DFT results

## amorphous HfO2 with 6.7×10¹⁴ OH/cm², dichlorobis(cyclopentadienyl)hafnium adsorbed on a full inhibitor layer of bis(dimethylamino)dimethylsilane (bound by SiMe2(NMe2)2 + H* → SiC4H12N* + C2H7N; 1.7 per nm²), in-plane cell area 1.19 nm², pressure of the gas 10 Pa
transition-state theory on HSE06-D3(BJ)//r2SCAN+rVV10 results
remark: not checked against measurements; one patch of a glass that a learned potential made; with estimated vibrations
common logarithm of the fraction of sites occupied by the intact molecule at equilibrium at 250 °C, disregarding reactions: -6.5